Computed values

gaseous Ca(O2CH), name: (formato)calcium by PBE0-D3(BJ)//ωB97X-D3(BJ) (remark: not checked against measurements) => ionization energy without geometry relaxation 5.61 eV, IP_ad 5.49 eV, vertical EA 0.71 eV, adiabatic electron affinity EA_ad 0.76 eV, anion vertical detachment energy 0.82 eV
substitutional In on the Mo site in freestanding 2H-MoSe2 monolayer by HSE06 (remark: a charge is only barely stable) => stable charge state at midgap Fermi level 0.00 e, upper end of the range of stable charges 1 e, most negative stable charge state -2 e
am-Ga2O3, O atom (bonded to 3 Ga; 2.85 Å from the defect) at an O vacancy (charge 0; the missing O was bonded to 3 Ga; nearest metals Ga at 1.5 Å, Ga at 1.6 Å, Ga at 2.5 Å, Ga at 3.3 Å and Ga at 3.3 Å) by HSE06 on r²SCAN geometries (remark: such values missed their lab check; a learned potential made the glass) => C_Q(¹⁷O) 5.14 MHz
wurtzite-type AlN with Y substituting 16.7% of the cations in c-axis-oriented columns, no external stress, supercell composition Al40Y8N48 by r²SCAN+rVV10 => unit-cell volume per cation site 22.78 Å³, c-to-a ratio 1.569, mean wurtzite u value 0.3881
gas-phase reaction (CH3)2NNH2 → CH3NCH2 + NH3 by r²SCAN-D4//PBE0-D3(BJ) (remark: not checked against measurements) => molar enthalpy of reaction at 298 K -40.8 kJ mol⁻¹
monoclinic HfZrO4 (space group Pc), O vacancy defect neighboring Al incorporated on the Zr sublattice, polar orthorhombic phase, Hf and Zr in alternate (001) planes, charge +2, spin 1/2, on the O site with 2 Hf and 2 Zr at a mean 2.19 Å, about C1 symmetry, nucleus: O with 1 Al at 1.98 Å, 1 Zr at 2.04 Å and 1 Hf at 2.14 Å, 2.41 Å from the atom with the most spin by r²SCAN on HSE06 geometries (remark: in a test radical the isotropic part was over 25% off the all-electron value) => ¹⁷O Fermi contact term -39.9 MHz, ¹⁷O axial hyperfine parameter b with A∥ = a + 2b -29.0 MHz
cubic Mo3Al(100) (space group Pm-3n), outer planes as cut: Mo/AlMo2/Mo/AlMo2 at depths of 0.0/1.2/2.5/3.7 Å by optB88-vdW//rev-vdW-DF2 (remark: not checked against measurements) => surface energy γ (at mid-range chemical potentials) 3.1 J m⁻²
pristine β-Si3N4(0001), band of the antisymmetric C-H stretch of CH3 bonded to C (6 modes per cell) at the reacting site after the step Hf(NEtMe)4 → Hf(NEtMe)3* + NEtMe*, in-plane cell area of 1.5 nm² by rev-vdW-DF2 (remark: such values missed their lab check in r2SCAN+rVV10; the product may have lower forms) => harmonic vibrational frequency (intensity-weighted average) 2995 cm⁻¹
a-InGaZnO (In:Ga:Zn = 2:2:1), O atom (bonded to 2 In, 1 Ga and 1 Zn; 2.45 Å from the defect) at interstitial H (charge -1; as H on metal; nearest metals Ga at 1.8 Å, In at 2.0 Å, In at 2.7 Å, In at 3.0 Å and Ga at 3.0 Å) by r2SCAN (remark: such values missed their lab check; a learned potential made the glass; usually not the lowest form at this charge; the sign means little, as η is near 1) => C_Q(¹⁷O) -1.55 MHz, quadrupolar asymmetry parameter η_Q 0.97
first intermediate in the aqueous cleavage of the Si-N bond of Si(OH)3-N(SiH3)2 (a cluster model of silicon nitride) by F⁻, 3 further explicit waters, etchant at 1 mol/L, associative path; at this point: adduct by B3LYP-D4/C-PCM => distance between the central Si and the leaving N 1.764 Å, Si-F bond length (entering group) 1.750 Å, angle θ between the newly formed bond and the bond to the leaving group (LG) 90 deg
aqueous cleavage of the Si-O bond of Si(OH)2-O in the ring Si(OH)2O(SiH2O) (a cluster model of strained SiO2) by HF with H3O⁺, reactants plus 3 explicit H2O, preformed etchant complex conc. 1 M, associative mechanism by PBE0-D3(BJ)/SMD//B3LYP-D4 (remark: this method missed its lab check; the change with temperature is unreliable) => log10 k (Eyring, per bond, k in s⁻¹, 80 °C, 1 M preassociated etchant) 5.9
the reaction cyclo[CH(SiH)CHCHCHCH]* → cyclo[CH(Si)CHCHCHCH]* + H* on Si-terminated CoSi2(111) by RPBE//rev-vdW-DF2 (remark: not checked against measurements) => reaction energy E_rxn, non-interacting separate adsorbates -0.43 eV
gaseous RuCp(CO)2, name: dicarbonyl(cyclopentadienyl)ruthenium by ωB97M-V//ωB97X-D3(BJ) => Ru 4d character of the vertically ionized orbital 44 %, C 2p character of the vertically ionized orbital 39 %, Ru 5s character of the vertically ionized orbital 7 %, O 2p character of the vertically ionized orbital 6 %, root-mean-square (RMS) radius of the orbital from which the electron is removed in vertical ionization 1.9 Å
MFM capacitor at V = 0 (film: Pca21 Hf0.5Zr0.5O2 (001), both electrodes: TiN (111) with Ti termination), 8 cation planes thick, ordered alloy, rock-salt TiN strained to fit the film, abrupt single-domain model, polarization counted from cubic fluorite, polarized from bottom to top, with one O vacancy between cation planes 1 and 2 from the bottom, on a site that is fourfold in the bulk, one per 79 Å², neutral cell, planes counted from the interface that the polarization points away from by r²SCAN+rVV10 (remark: not checked against measurements; the film became distorted at an interface) => local band energy relative to E_F in cation plane 7, with the defect minus without -0.01 eV, local band energy relative to E_F in cation plane 8, with the defect minus without 0.00 eV
Zn/Hf co-substituted wurtzite AlN with cation-site fractions of 16.7% Zn and 16.7% Hf, (0001) film, +3% epitaxial strain, one Al32Zn8Hf8N48 SQS supercell by LDA (remark: not checked against measurements) => lattice constant a 3.288 Å, c lattice parameter 4.838 Å
HfO2 in the tetragonal P42/nmc structure with Sr replacing 6.25% of the cations, charge-balanced by vacancies on 3.12% of the O sites, relaxed lattice parameters and positions (zero stress), one Hf30Sr2O62 SQS, no configurational averaging by PBEsol (remark: not checked against measurements; the tetragonal cell is distorted, and is tetragonal only on average) => calculated energy gap (counting any defect levels) 4.2 eV
cristobalite-like GeSe2 (space group I-42d), Gd on Ge's site, with chemical potentials relative to the elements of 0 eV for Gd and 0 eV for Ge by r²SCAN+rVV10 with HSE06 band edges (remark: not converged with the cell's size; the guest's 4f shell is frozen; not checked against measurements) => defect formation energy of the +1 charge state for E_F at the valence band edge -2.75 eV, defect formation energy of the -1 charge state for E_F at the valence band edge -1.59 eV, E_form (E_F at midgap) -2.78 eV
H/Al(110) with 6.7 H atoms nm⁻² adsorbed on the originally clean surface, surface area of 0.90 nm² per cell by rev-vdW-DF2//r²SCAN+rVV10 (remark: a rebuilt layer, which a real surface needn't reach; r2SCAN+rVV10 missed its lab check on level shifts) => Φ 4.70 eV, change in surface work function compared with the surface before modification 0.44 eV
magnesium on hafnium's site in a stack of monoclinic HfO2(010) sandwiched between TiN(001) electrodes, 7-fold O-coordinated site in m-HfO2, 3.2 Å from the electrode's outermost plane at interface 1, 9.4×10¹³ cm⁻² by PBEsol (remark: one site in one model; not checked against measurements) => formation energy at the electrode's Fermi level (against hcp Mg and hcp Hf) 1.32 eV
SiH2F2* dissociation to SiH2F* and F* on C54-phase TiSi2(131) with mixed Si/Ti termination (indexed with a < b < c) by optB88-vdW//rev-vdW-DF2 (remark: not checked against measurements) => reaction energy E_rxn, non-interacting separate adsorbates -0.95 eV
polar Pca2₁ phase of HfO2 with 6.25 cat.% Ti, biaxially strained (-1%) (111) film, single Hf30Ti2O64 SQS, coherent polarization reversal, O-crossing path through Pbcm (cation planes traversed) by r2SCAN (remark: the same calculation in r2SCAN+rVV10 missed its lab check; real films switch at far lower fields) => forward-switching intrinsic E_c, from the steepest gradient of the energy–polarization path 17.6 MV/cm, ideal coercive field from the steepest point of the switching energy profile, backward 17.5 MV/cm
the reaction CH3CHCH2* → CH2CHCH2* + H* on Ir(111) by r²SCAN+rVV10//rev-vdW-DF2 (remark: the same calculation in rev-vdW-DF2 missed its lab check) => forward activation barrier from the adsorbed reactant 0.45 eV, transition-state level on the energy profile, with the gas-phase reactant as zero -1.15 eV
gas-phase reaction IrCl2Br⁻ → IrClBr⁻ + Cl by ωB97M-V//ωB97X-D3(BJ) (remark: not checked against measurements; a ground state's spin is unsure) => reaction energy for dissociation at 0 K 2.84 eV
electron-impact ion-pair formation from gas-phase IrCl2 giving IrCl⁺ and Cl⁻ by PBE0-D3(BJ)//ωB97X-D3(BJ) (remark: not checked against measurements) => thermochemical threshold at 0 K 9.46 eV